First-principles data

formula  system  theory  remark  isotropic hyperfine interaction with the ²⁹Si nucleus [MHz]  A<sub>dip</sub>(²⁹Si) (A∥ = A<sub>iso</sub> + 2A_dip) [MHz]
4H-silicon carbide  Be substituting for Si complexed with the H interstitial, 4H polytype, charge 0, spin 1/2, on the quasi-cubic site of Si, about C1 symmetry, nucleus: Si with 4 C at 1.87 to 1.92 Å, 1.87 Å from the atom with the most spin  DD-PBE0 on HSE06 geometries  the isotropic part lacks core polarization  19.2  -1.44
c-silicon  Au on a lattice site complexed with the Na interstitial, charge +1, spin 1/2, about Cs symmetry, nucleus: Si with 3 Si at 2.28 to 2.47 Å, 1 Au at 2.49 Å and 1 Na at 2.57 Å, 3.84 Å from the atom with the most spin  r2SCAN on HSE06 geometries  the ground state is unsure; rough, as it's sensitive to the k-mesh; the isotropic part lacks core polarization  19.7  3.01